{"formula": "nickel disilicide", "case": "non-close-packed step running along [11-2] on the (111) surface, structure: fluorite (C1), reconstruction: none, terrace termination: full Si-Ni-Si layer, step height: one layer, vicinal surface: (597), terrace width: 13.3 Å, edge termination: third lowest in PBEsol energy at mid-range μ, least coordinated atom: Ni (CN 4), Si deficiency relative to bulk and terraces: 1 per period", "xc": "LDA on rescaled PBEsol geometries", "remark": "the same calculation in r2SCAN+rVV10 missed its lab check", "formation energy per step period at the center of the chemical potential range bounded by the pure elements [meV]": 1467, "step energy per unit length at chemical potentials midway between the pure-element limits [meV/Å]": 223.3, "formation energy per step period at the chemical potential of elemental nickel [meV]": 1122, "formation energy per step period at the chemical potential of elemental silicon [meV]": 1812}
{"formula": "cubic platinum", "sg": "Fm-3m", "case": "ledge along [010] on the (100)-oriented surface, no reconstruction, monolayer-high, from the (501) vicinal surface with 9.8 Å wide terraces", "xc": "r2SCAN+rVV10 on rescaled PBEsol geometries", "remark": "this method missed its lab check", "step formation energy E_step per unit cell along the step [meV]": 217, "step energy per unit length [meV/Å]": 55.2}
{"formula": "cubic cobalt metal", "sg": "Fm-3m", "case": "ledge along [011] on the (100)-oriented surface, no reconstruction, monolayer-high, from the (3 -1 1) vicinal surface with 3.7 Å wide terraces", "xc": "RPBE on rescaled PBEsol geometries", "remark": "the same calculation in r2SCAN+rVV10 missed its lab check", "step formation energy E_step per unit cell along the step [meV]": 161, "step energy per unit length [meV/Å]": 64.0}
{"formula": "cubic wolfram", "sg": "Im-3m", "case": "step along the [0-11] direction, of the type produced by an offcut toward (100), on the (211)-oriented surface, no reconstruction, monolayer-high, from the (311) vicinal surface with 7.3 Å wide terraces", "xc": "DFT (PBEsol)", "remark": "the same calculation in r2SCAN+rVV10 missed its lab check; depends on the convention for the terraces' area, here their perpendicular projection", "step formation energy E_step per unit cell along the step [meV]": 626, "step energy per unit length [meV/Å]": 140.2}